DFT results

We ran PBE+D3(BJ) on a Sn atom occupying an In lattice site (site 3 of 3) in indium gallium sulfide (In3GaS4) (space group P3m1) (sublattice concentration 1/12) and found that its substitution energy is 1.2 eV.
When P substituting for S in In2Ga2SSe3 (space group P3m1) (1 in 4) is calculated with PET-OMat-S+D3(BJ) (machine-learned potential), the substitution energy is 1.3 eV.
When a Bi substitutional in selenium (Se) (space group P3121) (-2.25% biaxial strain in the (0001) plane, 1/27 doping) is calculated with PBE (remark: doubtful: it includes the strain energy of another functional's geometry), the substitution energy is 0.1 eV.
We ran r²SCAN on W substituting for Mo in MoB (space group C2/c) (1 in 14) and found that its substitution energy is 0.3 eV.
When a Ga atom occupying an In lattice site (site 4 of 4) in In4P3As (space group R3m) (sublattice concentration 1/16) is calculated with PET-OMAD-S (machine-learned potential), the substitution energy is -0.2 eV.
We ran SevenNet-l3i5+D3(BJ) (machine-learned potential) on a Sb atom occupying a Se lattice site (site 1 of 2) in InGa3Se2S2 (space group P3m1) (sublattice concentration 1/8) and found that its substitution energy is 1.6 eV.
When As substituting for Se in Hf3S4Se2 (space group P-3m1) (1 in 8) is calculated with PBE+D3(BJ), the substitution energy is 2.1 eV.
When a Sb atom occupying a Nb lattice site in NbMoS2Se2 (space group P-6m2) (sublattice concentration 1/4) is calculated with rev-vdW-DF2 (remark: doubtful: it includes the strain energy of another functional's geometry), the substitution energy is 4.7 eV.